Computed values

bare Ru(0001) surface, reaction SiMe3Cl → SiMe3* + Cl* (SiMe3Cl = chlorotrimethylsilane), 1.01 nm² supercell / optB88-vdW//r2SCAN+rVV10 (remark: not checked against measurements) / reaction energy (from the separated reactants to the adsorbed products, with the surface annealed) -1.73 eV
low-density amorphous InGaZnO4 (4.75 g/cm³), In atom (bonded to 6 O; 3.09 Å from the defect) at interstitial H (charge +1; as a hydroxyl; nearest metals Zn at 2.3 Å, Zn at 2.4 Å, In at 2.6 Å, Zn at 2.7 Å and Ga at 2.9 Å) / HSE06 on r2SCAN geometries (remark: such values missed their lab check, which had only other elements; a learned potential made the glass) / quadrupole coupling C_Q of ¹¹⁵In 147 MHz
addition OsO4(g) + NH3(g) → OsO2(NH2O)(OH)(g) / ωB97X-D3(BJ) / H-N distance (broken bond, in the product) 3.53 Å / H-N Mayer bond order (broken bond, in the product) 0.00 / H-O distance (new bond in the product) 0.97 Å / H-O Mayer bond order (new bond in the product) 0.95 / N-O distance (new bond in the product) 1.42 Å / N-O Mayer bond order (new bond in the product) 0.98
a-Si4O5N2, reaction Si-N + H2O → Si-OH + H-N of one molecule with one Si-N bond, at one 1.76 Å bond picked as typical, with the attacked Si bonded to 3 O and 1 N, and the leaving N to 3 Si at angles of 111° and 119° to the bond, at the transition state / r2SCAN+rVV10 (remark: a learned potential made the glass; the highest of 2 saddles) / imaginary wavenumber with the rest of the glass held still 245 cm-1 / distance from the attacked Si to the leaving N 1.96 Å / distance from the attacked Si to the molecule's O 2.00 Å / distance from the molecule's O to the transferred H 1.38 Å / distance from the leaving N to the transferred H 1.14 Å
pair of neutral Li and Al atoms in vacuum, lowest-lying state found, unrestricted orbitals / scalar-relativistic r2SCAN / net number of unpaired spins (2 Å apart) 2 / net number of unpaired spins (2.2 Å apart) 2
freestanding anatase (I41/amd) TiO2 (100) slab with 8 cation layers, 2 adsorbed H2O per face in a 2×1 cell (72 Å²) / r2SCAN on r2SCAN+rVV10 geometries (remark: not checked against measurements; sensitive to the arrangement of H) / magnitude of the difference between its faces' vacuum levels 0.01 eV
amorphous Ga-Zn mixed oxide with a molar Ga-to-Zn ratio of 2:1, O atom (neighbours Zn at 1.88 Å (which has 4 O), Zn at 1.91 Å (4 O), Zn at 1.95 Å (5 O); 2.32 Å from the defect) at an O vacancy (charge 0; the missing O was bonded to 2 Ga and 2 Zn; nearest metals Ga at 1.4 Å, Ga at 1.6 Å, Zn at 2.1 Å, Zn at 2.6 Å and Ga at 3.4 Å) / LAK on r2SCAN geometries (remark: such values missed their lab check; a learned potential made the glass) / quadrupole coupling C_Q of ¹⁷O 4.83 MHz / field-gradient asymmetry η 0.43
SiCl4 adsorbed on hydroxylated monoclinic HfO2(-111), with 2.3 terminal OH and 2.3 bridging OH per nm², coverage 0.76 per nm², reacted: split into SiCl3 (on Hf and O) and Cl (on Hf), 1 Si-Cl bond opened / RPBE-D3//r2SCAN+rVV10 (remark: not checked against measurements; other products may be lower) / reactive adsorption energy from the gas (negative if exothermic) -1.87 eV
step Ta(C2H5)I4* + H* → TaI4* + C2H6* on Al3Ta(110) with Al termination / harmonic transition-state theory on r2SCAN+rVV10//rev-vdW-DF2 (remark: the same calculation in rev-vdW-DF2 missed its lab check on barriers) / log10 of the forward rate constant in s⁻¹ (200 °C, per site at unit coverages) 4.5 / log10 of the forward rate constant in s⁻¹ (300 °C, per site at unit coverages) 5.9 / log10 of the forward rate constant in s⁻¹ (400 °C, per site at unit coverages) 7.0 / log10 of the backward rate constant in s⁻¹ (300 °C, per site at unit coverages) -9.6
amorphous SiO2 surface with an OH density of 4.1 nm⁻², reaction [C2H3O2]* + Mo(CO)6 → [C2H3O2]Mo(CO)5* + CO at a full inhibitor layer of acetic acid (bound by AcOH + OH* → C2H3O2* + H2O; 3.4 per nm²), less one molecule per cell,, 1.45 nm² supercell / r2SCAN+rVV10 (remark: not checked against measurements; one patch of a glass that a learned potential made; the slab has a lower form) / transition-state energy (relative to the separated reactants) 0.83 eV / activation barrier (from the adsorbed state) 1.48 eV / reaction energy (from the separated reactants to the adsorbed products) 0.28 eV / reaction energy (from the separated reactants to the separated products) 0.47 eV
bare Mo(110), reaction MoO2Cl2 → MoO2Cl* + Cl* at a full inhibitor layer of pyrrole (bound by pyrrole → C4H4N* + ½ H2; 4.6 per nm²), less one molecule per cell,, 1.54 nm² cell, gas at 10 Pa / transition-state theory on rev-vdW-DF2//r2SCAN+rVV10 (remark: not checked against measurements; from a constrained structure, not a true saddle; the inhibitors move aside, over an unknown barrier; the product can fall back, so it assumes a further step that takes 1 s; with estimated vibrations) / log10 of the net rate per site in s⁻¹, ignoring competing reactions (250 °C) -18.9 / log10 of the net rate per site in s⁻¹, ignoring competing reactions (400 °C) -14.7 / log10 of the net rate per site in s⁻¹, ignoring competing reactions (550 °C) -12.0
sapphire (Al2O3), Sb(Al) defect, charge -3, spin 1/2, about C1 symmetry, nucleus: Al with 6 O at 1.86 to 2.06 Å, 2.75 Å from the atom with the most spin / r2SCAN on HSE06 geometries (remark: this charge is never the stable one; the isotropic part lacks core polarization) / isotropic ²⁷Al hyperfine coupling a 105 MHz / axial ²⁷Al hyperfine coupling b (A∥ = a + 2b) 8.58 MHz
gas-phase dissociation IrCp(CO) → IrCp + CO / ωB97M-V//ωB97X-D3(BJ) (remark: not checked against measurements; far from the other functionals; a ground state's spin is unsure) / bond dissociation energy at 0 K 2.75 eV
interstitial O in amorphous In-Ga oxide (In:Ga = 1:1), charge -1, with O bonded to Ga at 2.04 Å, Ga at 2.06 Å, In at 2.31 Å / r²SCAN (remark: a learned potential made the glass) / Bader charge of that O -0.82 e
reaction Co(Me-amd)2(g) + 2 SiH4(g) → CoSi2(s) + HMe-amd(g) + CH3NCNCH3(g) + 1/2 C2H4(g) + 4 H2(g), HMe-amd: N,N'-dimethylacetamidine, Me-amd: N,N'-dimethylacetamidinate / rev-vdW-DF2 (remark: this method missed its lab check, putting depositions too far uphill) / electronic reaction energy -1.39 eV / reaction free energy with each gas at 1 bar (200 °C) -3.51 eV / reaction free energy with each gas at 1 bar (300 °C) -3.92 eV / reaction free energy with each gas at 1 bar (400 °C) -4.33 eV
defect-free In-O bonding site near the interface of an a-SiO2 film on a-InGaZnO4 (model 2), 0.4 Å into the amorphous SiO2 from interface 1, total charge 0, reaction: among the atoms of In-O + HCl, a step that breaks In-O, In-O and In-O and forms In-O, In-O, In-Cl and Zn-O / RPBE (remark: one path at one site in one model; a more direct path may be much lower; an end point may not be fully relaxed; may include a change elsewhere in the stack; not checked against measurements) / energy of the transition state relative to the neutral site alone and HCl in the gas 2.46 eV
cubic RhAl in Pm-3m, glide by [001] on the (110) slip plane / LDA on r2SCAN geometries (remark: not checked against measurements) / unstable stacking fault energy (relaxed only along the normal) 1550 mJ/m²
amorphous phase of In-Ga-Zn-O with 1:3:6 cation stoichiometry, Ga atom (bonded to 4 O; 3.18 Å from the defect) at interstitial H (charge -1; as H on metal; nearest metals Zn at 1.7 Å, In at 1.9 Å, Zn at 2.8 Å, Zn at 2.9 Å and Zn at 3.2 Å) / HSE06 on r2SCAN geometries (remark: such values missed their lab check; a learned potential made the glass; usually not the lowest form at this charge) / quadrupole coupling C_Q of ⁷¹Ga -9.3 MHz
gas-phase ion-pair formation e⁻ + SnMe3(tBu) → SnMe3⁻ + tBu⁺ + e⁻ / B2GP-PLYP-D3(BJ)//ωB97X-D3(BJ) (remark: not checked against measurements) / thermochemical threshold energy at 0 K 7.76 eV
lanthanum interstitial in amorphous SiOCN with 11% hydrogen, charge +2, Fermi level at the gap centre, ⟨lowest-energy site⟩ averaged over the simulation cells / PBEsol on r2SCAN geometries (remark: not checked against measurements; the glass is a bond-switching model; charge or spin leaves the guest in some cells) / solution energy (against bulk La) 0.32 eV / solution energy (against a free La atom) -4.42 eV
monoclinic (P21/c) HfO2 with Mg on 3.12% of the cation sites and compensating vacancies on 1.56% of the O sites, clamped to the polar phase's (001) plane at -3% biaxial strain, in its own lowest orientation, one quasi-random Hf31MgO63 cell / PBEsol (remark: not checked against measurements) / energy relative to the polar Pca21 film -48.2 meV per formula unit
gas-phase dissociative ionization e⁻ + SiF2(NHtBu) → SiF(NHtBu)⁺ + F + 2 e⁻ / PBE0-D3(BJ)//ωB97X-D3(BJ) (remark: not checked against measurements) / thermochemical threshold energy at 0 K 13.04 eV
MoI4 + SiCl3 → MoI3 + SiCl3I reaction with all species adsorbed on Si-terminated Mo3Si(110) / rev-vdW-DF2 (remark: this method missed its lab check) / activation barrier from the separately adsorbed reactants 0.72 eV
pristine MgO (100) facet, C atom (bonded to 3 H and N; one of 4 alike) of intact adsorbed Zr(NEtMe)4, coverage 0.71 × 10¹⁴ cm⁻² / HSE06 ΔSCF on r2SCAN+rVV10 geometries (remark: not checked against measurements) / core-level C 1s binding-energy shift (relative to C bonded to 3 H and N in gaseous Zr(NEtMe)4) -0.85 eV